With HSE06, we obtain for sulvanite-type copper tantalum telluride a calculated Eg^dir of 2.28 eV and a calculated band gap including spin-orbit coupling of 1.66 eV.

Calculations on Al in dilute solid solution in β-divanadium nitride with r²SCAN yield a solution energy of Al of 0.69 eV, a dissolution energy of aluminum at saturation of 1.47 eV and a V(cell with one Al solute) − V(pristine cell) of 0.7 Å^3.

With r2SCAN with spin-orbit coupling, ΔSCF scaled to measurement, we obtain for magnesium orthosilicate [Cmc2₁] a Sb³⁺ A-band absorption energy of 3.50 eV and an Eem(Sb³⁺) of 2.28 eV.

With r²SCAN, we obtain for the Ti₅ZrMg₄O₁₆ (010) surface [Cm] a surface energy per unit area of 1.33 J/m2.